First-principles data

According to transition-state theory on r²SCAN+rVV10, the reaction [C4H9Si]H* + Ru(EtCp)2 → [C4H9Si]Ru(EtCp)* + EtCpH (Ru(EtCp)2 = bis(ethylcyclopentadienyl)ruthenium) at a full inhibitor layer of butylsilane (bound by SiH3(nBu) → SiC4H10* + H2; 6.3 per nm²) on bare Ru(0001) (1.57 nm² cell, gas at 10 Pa) (remark: not checked against measurements; from a constrained structure, not a true saddle; the final products' energy is unknown; the reference layer relaxed to a lower form; with estimated vibrations) has a log10(r_net / s⁻¹) per site at 150 °C, competing reactions neglected of -121.4, a log10(r_net / s⁻¹) per site at 250 °C, competing reactions neglected of -98.5 and a log10(r_net / s⁻¹) per site at 350 °C, competing reactions neglected of -82.9.
At the transition-state theory on r²SCAN+rVV10 level, the reaction HfCl4 → HfCl3* + Cl* at a full inhibitor layer of aniline (bound by aniline → C6H6N* + H*; 2.7 per nm²) on bare amorphous Al2O3 (1.11 nm² cell, gas at 10 Pa) (remark: not checked against measurements; one patch of a glass that a learned potential made; other bonds change too; the product can fall back, so it assumes a further step that takes 1 s; with estimated vibrations) shows a log10(r_net / s⁻¹) per site at 150 °C, competing reactions neglected of -11.2, a log10(r_net / s⁻¹) per site at 250 °C, competing reactions neglected of -11.5 and a log10(r_net / s⁻¹) per site at 350 °C, competing reactions neglected of -11.9.
According to transition-state theory on r²SCAN+rVV10, the reaction SiH3(NSi2H6) → SiH2(NSi2H6)* + H* at a full inhibitor layer of butanethiol (bound by BuSH → C4H9S* + ½ H2; 6.1 per nm²), less one molecule per cell, on clean (111) surface of copper (lateral cell area 1.48 nm², under 10 Pa of gas) (remark: not checked against measurements; assumes that the H is carried off; from a constrained structure, not a true saddle; the top may be a constrained point on the way into the layer; with estimated vibrations) has a log10(r_net / s⁻¹) per site at 150 °C, competing reactions neglected of -0.6, a log10(r_net / s⁻¹) per site at 250 °C, competing reactions neglected of -0.7 and a log10(r_net / s⁻¹) per site at 350 °C, competing reactions neglected of -0.9.
According to transition-state theory on r²SCAN+rVV10, the reaction [C3H7O]* + MoO2Cl2 → Cl* + [C3H7O]MoO2Cl at a full inhibitor layer of isopropanol (bound by iPrOH → C3H7O* + ½ H2; 5.0 per nm²) on clean TiN(100) surface (lateral cell area 1.78 nm², under 10 Pa of gas) (remark: not checked against measurements; from a constrained structure, not a true saddle; in the adsorbed product the ligand only bridges to the surface; its electronic state is in doubt; the adsorbed precursor is ionized, so this holds only at about one per cell; the products lie above the transition state; the top may be a constrained point on the way into the layer; with estimated vibrations) has a log10(r_net / s⁻¹) per site at 250 °C, competing reactions neglected of -1.8, a log10(r_net / s⁻¹) per site at 400 °C, competing reactions neglected of -1.8 and a log10(r_net / s⁻¹) per site at 550 °C, competing reactions neglected of -1.8.
At the transition-state theory on optB88-vdW//r²SCAN+rVV10 level, the reaction O-H* + Hf(NEtMe)4 → O-Hf(NEtMe)3* + HNEtMe (Hf(NEtMe)4 = tetrakis(ethylmethylamido)hafnium) at a full inhibitor layer of aniline (bound by aniline + OH* → C6H6N* + H2O; 4.2 per nm²), less one molecule per cell, on amorphous HfO2 surface with an OH density of 6.7 nm⁻² (lateral cell area 1.19 nm², under 10 Pa of gas) (remark: not checked against measurements; a surface atom is drawn up, over an unknown barrier; an unconfirmed saddle; crowded by its periodic images; one patch of a glass that a learned potential made; with estimated vibrations) shows a log10(r_net / s⁻¹) per site at 150 °C, competing reactions neglected of -2.2, a log10(r_net / s⁻¹) per site at 250 °C, competing reactions neglected of -2.0 and a log10(r_net / s⁻¹) per site at 350 °C, competing reactions neglected of -2.2.
At the transition-state theory on HSE06-D3(BJ)//r²SCAN+rVV10 level, the reaction Mo(MeCp)(CO)2(NO) → Mo(MeCp)(CO)(NO)* + CO (Mo(MeCp)(CO)2(NO) = dicarbonyl(methylcyclopentadienyl)(nitrosyl)molybdenum) at a full inhibitor layer of bis(dimethylamino)dimethylsilane (bound by SiMe2(NMe2)2 + H* → SiC4H12N* + C2H7N; 2.1 per nm²) on amorphous SiO2 surface with an OH density of 4.1 nm⁻² (lateral cell area 1.45 nm², under 10 Pa of gas) (remark: not checked against measurements; an unconfirmed saddle; one patch of a glass that a learned potential made; the separated products may be too high; the slab has a lower form; with estimated vibrations) shows a log10(r_net / s⁻¹) per site at 150 °C, competing reactions neglected of -21.0, a log10(r_net / s⁻¹) per site at 250 °C, competing reactions neglected of -17.4 and a log10(r_net / s⁻¹) per site at 350 °C, competing reactions neglected of -14.9.
According to transition-state theory on rev-vdW-DF2//r²SCAN+rVV10, the reaction WCl5 → WCl4* + Cl* at a full inhibitor layer of aniline (bound by aniline → C6H6N* + ½ H2; 2.7 per nm²) on bare W(110) (1.48 nm² cell, gas at 10 Pa) (remark: not checked against measurements; may include the layer's own decomposition; other bonds change too; the adsorbed precursor is ionized, so this holds only at about one per cell; the product can fall back, so it assumes a further step that takes 1 s; with estimated vibrations) has a log10(r_net / s⁻¹) per site at 250 °C, competing reactions neglected of 4.1.
At the transition-state theory on HSE06-D3(BJ)//r²SCAN+rVV10 level, the reaction [C4H9S]* + Zr(NMe2)4 → NMe2* + [C4H9S]Zr(NMe2)3 (Zr(NMe2)4 = tetrakis(dimethylamido)zirconium) at a full inhibitor layer of butanethiol (bound by BuSH + OH* → C4H9S* + H2O; 3.0 per nm²) on hydroxylated m-ZrO2(-111) slab carrying 4.5 bridging OH per nm² (lateral cell area 1.33 nm², under 10 Pa of gas) (remark: not checked against measurements; no saddle was found; the adsorbed product is only the whole precursor, with a bridging ligand; the products lie above the transition state; with estimated vibrations) shows a log10(r_net / s⁻¹) per site at 150 °C, competing reactions neglected of -6.5, a log10(r_net / s⁻¹) per site at 250 °C, competing reactions neglected of -4.5 and a log10(r_net / s⁻¹) per site at 350 °C, competing reactions neglected of -3.2.
At the transition-state theory on r²SCAN+rVV10 level, the reaction O-H* + Hf(MeCp)2Me(OMe) → O-Hf(MeCp)2Me* + MeOH (Hf(MeCp)2Me(OMe) = methoxo(methyl)bis(methylcyclopentadienyl)hafnium) on silicon (100)-(2×1) surface in which every dimer carries one OH group and one hydrogen atom (OH always on the same side of the row) (lateral cell area 1.18 nm², under 10 Pa of gas) (remark: this method missed its lab check on sticking probabilities) shows a log10(r_net / s⁻¹) per site at 150 °C, competing reactions neglected of 1.8, a log10(r_net / s⁻¹) per site at 250 °C, competing reactions neglected of 0.5, a log10(r_net / s⁻¹) per site at 350 °C, competing reactions neglected of -0.3 and a log10(r_net / s⁻¹) per site at 450 °C, competing reactions neglected of -0.9.